compound; symmetry; case; theory; remark; result
ordered CsNa1.5Li0.5P; #6; -; PET-OMat-S (machine-learned potential); -; highest zone-centre vibration of the computed cell 295.3 cm⁻¹
ScZn3InO6; #160; -; DFT-LDA; -; formation energy -2.14 eV/atom
Sc3Ru2Pt; #123; -; r²SCAN; doubtful; "Drude plasma energy (mean over directions) 4.989 eV; Drude plasma energy (in the basal plane) 4.989 eV"
Ta4RhCu; Cmmm; -; MACE-MPA-0 (machine-learned potential); -; bulk modulus 198 GPa
Zn6S3Se2Te; #156; biaxially strained by +1.5% in the (0001) plane; GGA-PBEsol; -; volume 22.1 Å³/atom
RbAgH2I4; #23; -; HISS; -; computed smallest direct gap 4.369 eV
3C-BaOsO3; -; under an applied pressure of 4 GPa; BEEF-vdW; -; density of states within about 0.2 eV of the Fermi level 0.872 states/eV per atom
AgCu; P4/mmm; -; HISS+SOC; -; elastic Debye temperature 267.0 K
NbRuPt2; P4/mmm; -; HISS+SOC; -; computed band gap 0.00 eV
B2Al4AsSb5; #156; -; HSE; -; mean electron effective mass 0.11 m_e
ordered LiBaP0.5As0.5; #187; -; PBEsol+D3(BJ); -; mean electron effective mass 0.34 m_e
Ag2CdSnSTe3; Cm; -3% uniaxial strain along [010]; r²SCANh; -; computed band gap 0.69 eV